Calculated properties

crystal, space group, functional, elastic tensor component C44 [GPa], νH, "speed of sound (longitudinal, polycrystalline) [km s⁻¹]", "speed of sound (shear waves, polycrystal) [km s⁻¹]", Debye temperature from elastic constants [K]
hexagonal SnZr6Zn, "P-6m2, #187", PET-OMAD-S (machine-learned potential), 42.60, 0.334, 4.521, 2.258, 274.5